HSE06@PBE predicts that ordered ZnSe₀.₂Te₀.₈ [I-4] has a calculated band gap of 2.2 eV.

r2SCAN+D3(BJ) gives C₆H₆N₂O₂S [P-1] a calculated band gap of 2.9 eV.

hybrid DFT (HSE06) predicts that CuMg₂GaTe₄ [I-42m] has a calculated band gap of 1.9 eV.

hybrid DFT (HSE06) gives W₁₇O₄₇ [P2/m] a calculated band gap of 0.0 eV.

DFT (r2SCAN) gives BaSrAg₂Au₂Sn₂Se₈ [P2] (-1% biaxial strain parallel to (001)) a calculated band gap of 0.7 eV.

HSE06+D3 predicts that CSe2 [R-3c] (at 1 GPa) has a calculated band gap of 2.8 eV.

HSE12s+SOC predicts that Pt₄AgPdSi₂ [Cm] has a calculated band gap of 0.0 eV.

DFT (r2SCAN) gives Li₂Ba₂SbBi [P-6m2] (under +1.5% shear between [0001] and [11-20]) a calculated band gap of 1.0 eV.

hybrid DFT (HSE06) gives Hg₄SSe₂Te [P-4m2] (remark: doubtful: the k-mesh, or the interpolation on it, may be too coarse) a calculated band gap of 0.2 eV.

DFT-LDA gives Na2Li2TiS2O2 [C2/m] (at 16 GPa) a calculated band gap of 0.0 eV.

hybrid DFT (HSE06) gives AlCrRh₄Ga₂ [P4/mmm] (at p = 3 GPa) a calculated band gap of 0.0 eV.

hybrid DFT (HSE06) predicts that Ti₃GaN₂ [P6₃/mmc] has a calculated band gap of 0.0 eV.

HSE12 predicts that InAlWO₆ [P-31c] has a calculated band gap of 4.5 eV.

PBEsol+DMFT predicts that CrAl [P4/nmm] has a calculated band gap of 0.0 eV.

BEEF-vdW predicts that T′-type La₃Ni₂O₆ (at p = 2 GPa) has a calculated band gap of 0.0 eV.

WC gives La3Au2 [P4/mbm] a calculated band gap of 0.0 eV.

r2SCAN+D3(BJ) predicts that Sb₄TeSe₃Cl₄ [P3m1] (constrained to the Sb₄TeSe₃Br₄ lattice) has a calculated band gap of 1.4 eV.

DFT (r2SCAN) gives Ba₂Pb₂As₂O [I4/mmm] a calculated band gap of 0.0 eV.

sX-LDA predicts that ZnTeSe₂ [C2/m] has a calculated band gap of 0.0 eV.

r2SCAN+D3(BJ) predicts that Zr₃S₂Se₂Te₂ [P3m1] (P3m1 atomic arrangement with 18% mixed pairs) (remark: doubtful: a label or description may not fit the structure that was computed) has a calculated band gap of 0.0 eV.

PBEsol+DMFT predicts that BaNiCl₆ [R-3m] (at p = 4 GPa) has a calculated band gap of 0.4 eV.

GW (G0W0@PBEsol) predicts that pyrite PtP₂ has a calculated band gap of 1.7 eV.

SCAN+rVV10 predicts that TiGe [Cmmm] has a calculated band gap of 0.0 eV.

hybrid DFT (HSE06) predicts that Hg₃SnZnTe₅ [R3m] (constrained to the Pb₃SnZnTe₅ lattice) (remark: doubtful: a control may not isolate what it is meant to, or may not be quite as described) has a calculated band gap of 0.0 eV.

hybrid DFT (HSE06) gives SnNS₃ [R-3] (uniaxial strain ∥ [11-20]: -3.6%, transverse dimensions constant) a calculated band gap of 0.0 eV.

vdW-DF predicts that ZnTiF₆ [Fm-3m] has a calculated band gap of 4.5 eV.

DFT (r2SCAN) gives Cd₄S₂SeTe [P-4m2] a calculated band gap of 0.9 eV.

PBEsol+DMFT gives Hf₂ZrVN₄ [Pmmm] (constrained to the Hf₂ZrTiN₄ lattice) a calculated band gap of 0.0 eV.

DFT (PBEsol) gives Au3Si [Pm-3m] a calculated band gap of 0.0 eV.

DFT (r2SCAN) predicts that Pb₂CdZnSe₄ [Pm] has a calculated band gap of 1.4 eV.

hybrid DFT (HSE06) predicts that AgCdInSe3 [Cm] (Cm order with 57% unlike pairs) has a calculated band gap of 0.7 eV.

r2SCAN+SOC predicts that Pd₃Ni₃Ag₂AuSn₆ [R3] (+2% biaxial strain parallel to (10-10)) has a calculated band gap of 0.0 eV.